formula; system; functional; remark; result
the gas-phase addition MoO2Br2 + SiH2Cl2 → MoO(SiH2ClO)Br2Cl; -; transition-state theory with Eckart tunneling on PW6B95-D3(BJ)//ωB97X-D3(BJ); "not checked against measurements; may be far slower at low pressure"; "log10 of the rate constant in cm³ molecule⁻¹ s⁻¹ (100 °C, high-pressure limit) -24.8; log10 of the rate constant in cm³ molecule⁻¹ s⁻¹ (200 °C, high-pressure limit) -22.8; log10 of the rate constant in cm³ molecule⁻¹ s⁻¹ (300 °C, high-pressure limit) -21.5; log10 of the rate constant in cm³ molecule⁻¹ s⁻¹ (400 °C, high-pressure limit) -20.5"
the gas-phase addition WOF4 + H2 → WH(OH)F4; -; transition-state theory with Eckart tunneling on CCSD(T)//ωB97X-D3(BJ); "not checked against measurements; may be far slower at low pressure; its basis overbinds saddles with such heavy atoms, so the barrier is probably too low"; "log10 of the rate constant in cm³ molecule⁻¹ s⁻¹ (100 °C, high-pressure limit) -39.7; log10 of the rate constant in cm³ molecule⁻¹ s⁻¹ (200 °C, high-pressure limit) -34.0; log10 of the rate constant in cm³ molecule⁻¹ s⁻¹ (300 °C, high-pressure limit) -30.1; log10 of the rate constant in cm³ molecule⁻¹ s⁻¹ (400 °C, high-pressure limit) -27.4"
oxidative addition reaction MoCl₄ + H₂ → MoH₂Cl₄ in the gas phase; -; transition-state theory with Eckart tunneling on ωB97M-V//ωB97X-D3(BJ); "this method missed its lab check on rates; part of the path wasn't followed, so the barrier may be higher; needs a change of spin, so may be far slower; may be far slower at low pressure"; "log10 of the rate constant in cm³ molecule⁻¹ s⁻¹ (100 °C, singlet path, high-pressure limit) -42.7; log10 of the rate constant in cm³ molecule⁻¹ s⁻¹ (200 °C, singlet path, high-pressure limit) -36.2; log10 of the rate constant in cm³ molecule⁻¹ s⁻¹ (300 °C, singlet path, high-pressure limit) -31.9; log10 of the rate constant in cm³ molecule⁻¹ s⁻¹ (400 °C, singlet path, high-pressure limit) -28.9"
the gas-phase ligand exchange RuCl2(CO)3 + Si2H6 → RuHCl(CO)3 + SiH3SiH2Cl; -; transition-state theory with Eckart tunneling on PBE0-D3(BJ)//ωB97X-D3(BJ); "not checked against measurements; overstated, as the saddle lies below the reactants"; "log10 of the rate constant in cm³ molecule⁻¹ s⁻¹ (100 °C, high-pressure limit) -9.6; log10 of the rate constant in cm³ molecule⁻¹ s⁻¹ (200 °C, high-pressure limit) -10.1; log10 of the rate constant in cm³ molecule⁻¹ s⁻¹ (300 °C, high-pressure limit) -10.9; log10 of the rate constant in cm³ molecule⁻¹ s⁻¹ (400 °C, high-pressure limit) -11.6"
the gas-phase oxygen transfer OsO4 + CO → OsO3 + CO2; -; transition-state theory with Eckart tunneling on PW6B95-D3(BJ)//ωB97X-D3(BJ); "the same calculation in ωB97M-V missed its lab check on rates; spin-contaminated"; "log10 of the rate constant in cm³ molecule⁻¹ s⁻¹ (100 °C, high-pressure limit) -33.4; log10 of the rate constant in cm³ molecule⁻¹ s⁻¹ (200 °C, high-pressure limit) -29.0; log10 of the rate constant in cm³ molecule⁻¹ s⁻¹ (300 °C, high-pressure limit) -26.0; log10 of the rate constant in cm³ molecule⁻¹ s⁻¹ (400 °C, high-pressure limit) -23.9"
homogeneous gas reaction OsO₄ + H₂ → OsH(O)₃(OH) (addition route); -; transition-state theory with Eckart tunneling on CCSD(T)//ωB97X-D3(BJ); "not checked against measurements; may be far slower at low pressure; its basis overbinds saddles with such heavy atoms, so the barrier is probably too low"; "log10 of the rate constant in cm³ molecule⁻¹ s⁻¹ (100 °C, high-pressure limit) -40.3; log10 of the rate constant in cm³ molecule⁻¹ s⁻¹ (200 °C, high-pressure limit) -35.0; log10 of the rate constant in cm³ molecule⁻¹ s⁻¹ (300 °C, high-pressure limit) -31.1; log10 of the rate constant in cm³ molecule⁻¹ s⁻¹ (400 °C, high-pressure limit) -28.2"
oxidative addition reaction RhCl(CO)₂ + CH₄ → RhH(CH₃)Cl(CO)₂ in the gas phase; -; transition-state theory with Eckart tunneling on ωB97M-V//ωB97X-D3(BJ); "this method missed its lab check on rates; may be far slower at low pressure"; "log10 of the rate constant in cm³ molecule⁻¹ s⁻¹ (100 °C, high-pressure limit) -22.0; log10 of the rate constant in cm³ molecule⁻¹ s⁻¹ (200 °C, high-pressure limit) -20.0; log10 of the rate constant in cm³ molecule⁻¹ s⁻¹ (300 °C, high-pressure limit) -18.7; log10 of the rate constant in cm³ molecule⁻¹ s⁻¹ (400 °C, high-pressure limit) -17.8"
the gas-phase protolysis NbF5 + (CH3)2NNH2 → Nb(CH3N(CH3)NH)F4 + HF; -; transition-state theory with Eckart tunneling on PW6B95-D3(BJ)//ωB97X-D3(BJ); "the same calculation in ωB97M-V missed its lab check on rates; the pair may be trapped as a complex"; "log10 of the rate constant in cm³ molecule⁻¹ s⁻¹ (100 °C, high-pressure limit) -15.4; log10 of the rate constant in cm³ molecule⁻¹ s⁻¹ (200 °C, high-pressure limit) -15.3; log10 of the rate constant in cm³ molecule⁻¹ s⁻¹ (300 °C, high-pressure limit) -15.2; log10 of the rate constant in cm³ molecule⁻¹ s⁻¹ (400 °C, high-pressure limit) -15.2"
ligand redistribution TaF₅(g) + SiH(CH₃)₃(g) → TaHF₄(g) + SiF(CH₃)₃(g); -; transition-state theory with Eckart tunneling on PW6B95-D3(BJ)//ωB97X-D3(BJ); not checked against measurements; "log10 of the rate constant in cm³ molecule⁻¹ s⁻¹ (100 °C, high-pressure limit) -20.9; log10 of the rate constant in cm³ molecule⁻¹ s⁻¹ (200 °C, high-pressure limit) -19.5; log10 of the rate constant in cm³ molecule⁻¹ s⁻¹ (300 °C, high-pressure limit) -18.6; log10 of the rate constant in cm³ molecule⁻¹ s⁻¹ (400 °C, high-pressure limit) -18.0"
gas-phase abstraction pathway from RuF₅ + H to RuF₄ + HF; -; transition-state theory with Eckart tunneling on PW6B95-D3(BJ)//ωB97X-D3(BJ); "not checked against measurements; overstated, as the saddle lies below the reactants"; "log10 of the rate constant in cm³ molecule⁻¹ s⁻¹ (100 °C, high-pressure limit) -8.7; log10 of the rate constant in cm³ molecule⁻¹ s⁻¹ (200 °C, high-pressure limit) -8.7; log10 of the rate constant in cm³ molecule⁻¹ s⁻¹ (300 °C, high-pressure limit) -8.7; log10 of the rate constant in cm³ molecule⁻¹ s⁻¹ (400 °C, high-pressure limit) -8.9"
ligand redistribution Ga(CH₃)₃(g) + SiCl₄(g) → Ga(CH₃)₂Cl(g) + SiCl₃CH₃(g); -; transition-state theory with Eckart tunneling on PBE0-D3(BJ)//ωB97X-D3(BJ); not checked against measurements; "log10 of the rate constant in cm³ molecule⁻¹ s⁻¹ (100 °C, high-pressure limit) -29.2; log10 of the rate constant in cm³ molecule⁻¹ s⁻¹ (200 °C, high-pressure limit) -26.2; log10 of the rate constant in cm³ molecule⁻¹ s⁻¹ (300 °C, high-pressure limit) -24.2; log10 of the rate constant in cm³ molecule⁻¹ s⁻¹ (400 °C, high-pressure limit) -22.8"
ligand redistribution B(CH₃)₃(g) + Si₂H₆(g) → BH(CH₃)₂(g) + CH₃SiH₂SiH₃(g); -; transition-state theory with Eckart tunneling on PW6B95-D3(BJ)//ωB97X-D3(BJ); not checked against measurements; "log10 of the rate constant in cm³ molecule⁻¹ s⁻¹ (100 °C, high-pressure limit) -30.0; log10 of the rate constant in cm³ molecule⁻¹ s⁻¹ (200 °C, high-pressure limit) -26.7; log10 of the rate constant in cm³ molecule⁻¹ s⁻¹ (300 °C, high-pressure limit) -24.6; log10 of the rate constant in cm³ molecule⁻¹ s⁻¹ (400 °C, high-pressure limit) -23.1"
gas-phase reaction HF + Si(NH2)4 → NH3 + SiF(NH2)3; "second reactant: a molecular model of an amino group; surface modeled: silicon nitride"; transition-state theory with Eckart tunneling on PW6B95-D3(BJ)//ωB97X-D3(BJ); "not checked against measurements; part of the path wasn't followed, so the barrier may be higher; overstated, as the saddle lies below the reactants"; "log10 of the rate constant in cm³ molecule⁻¹ s⁻¹ (100 °C, high-pressure limit) -13.7; log10 of the rate constant in cm³ molecule⁻¹ s⁻¹ (200 °C, high-pressure limit) -13.6; log10 of the rate constant in cm³ molecule⁻¹ s⁻¹ (300 °C, high-pressure limit) -13.5; log10 of the rate constant in cm³ molecule⁻¹ s⁻¹ (400 °C, high-pressure limit) -13.4"
oxidative addition reaction Ru(CO)₃ + H₂O → RuH(OH)(CO)₃ in the gas phase; -; transition-state theory with Eckart tunneling on r2SCAN-D4//ωB97X-D3(BJ); "the same calculation in ωB97M-V missed its lab check on rates; overstated, as the saddle lies below the reactants; may be far slower at low pressure"; "log10 of the rate constant in cm³ molecule⁻¹ s⁻¹ (100 °C, high-pressure limit) -10.6; log10 of the rate constant in cm³ molecule⁻¹ s⁻¹ (200 °C, high-pressure limit) -11.2; log10 of the rate constant in cm³ molecule⁻¹ s⁻¹ (300 °C, high-pressure limit) -11.5; log10 of the rate constant in cm³ molecule⁻¹ s⁻¹ (400 °C, high-pressure limit) -11.8"
gas-phase insertion pathway from RhCl₃ + SiH₂ to Rh(SiH₂Cl)Cl₂; -; transition-state theory with Eckart tunneling on r2SCAN-D4//ωB97X-D3(BJ); "the same calculation in ωB97M-V missed its lab check on rates; in ωB97M-V at 300 °C it's limited by collisions, so only an upper bound; a ground state's spin is unsure; needs a change of spin, so may be far slower; overstated, as the saddle lies below the reactants; may be far slower at low pressure"; "log10 of the rate constant in cm³ molecule⁻¹ s⁻¹ (100 °C, singlet path, high-pressure limit) -9.4; log10 of the rate constant in cm³ molecule⁻¹ s⁻¹ (200 °C, singlet path, high-pressure limit) -9.3; log10 of the rate constant in cm³ molecule⁻¹ s⁻¹ (300 °C, singlet path, high-pressure limit) -9.3; log10 of the rate constant in cm³ molecule⁻¹ s⁻¹ (400 °C, singlet path, high-pressure limit) -9.2"
TiCl₄ + HI → TiCl₃I + HCl (gas-phase protonolysis); -; transition-state theory with Eckart tunneling on PBE0-D3(BJ)//ωB97X-D3(BJ); the same calculation in ωB97M-V missed its lab check on rates; "log10 of the rate constant in cm³ molecule⁻¹ s⁻¹ (100 °C, high-pressure limit) -19.8; log10 of the rate constant in cm³ molecule⁻¹ s⁻¹ (200 °C, high-pressure limit) -18.2; log10 of the rate constant in cm³ molecule⁻¹ s⁻¹ (300 °C, high-pressure limit) -17.1; log10 of the rate constant in cm³ molecule⁻¹ s⁻¹ (400 °C, high-pressure limit) -16.3"